Simulation summary

Within r2SCAN, CGaZr2 in R3m is found to have an a of 3.317 angstrom, a lattice parameter c of 21.46 angstrom, a mass density of 6.436 g/cm^3, a ⟨dNN⟩ of 2.467 angstrom and a shortest Ga nearest-neighbor distance of 2.999 angstrom.
Cu2P in Fm-3m was studied in SG4, where its lowest optical phonon frequency at Γ (imaginary shown as negative) equals 164.5 cm⁻¹.